DFT results

HSE06@PBE run on (111) beta-magnesium silicide surface, 7.3 Å thick film finished: E_vac − E_CBM = 2.46 eV
rSCAN run on (11-20) Al3BAs4 surface (R3m, No. 160), 9.6 Å thick film finished: E_vac − E_CBM = 4.53 eV
PBE+D3(BJ) run on (001) B1 cesium chloride surface, 3.4 Å thick film finished: E_vac − E_CBM = 0.95 eV
HSE03 run on HfZrSe4, sheet finished: E_vac − E_CBM = 4.91 eV
HSE run on hexagonal diamond Si (P63/mmc), (0001) surface, 9.5 Å film, hydrogen-capped finished: E_vac − E_CBM = 3.48 eV
HSEsol run on Bi3SbSeTe5 (Cm, No. 8), nanosheet, 2-layer (remark: doubtful) finished: E_vac − E_CBM = 4.69 eV
LDA run on (10-10) wurtzite magnesium telluride surface, 8.0 Å thick film finished: E_vac − E_CBM = 3.79 eV
r²SCAN run on (11-20) InGaAsSb surface (P3m1, No. 156), 8.6 Å thick film finished: E_vac − E_CBM = 3.82 eV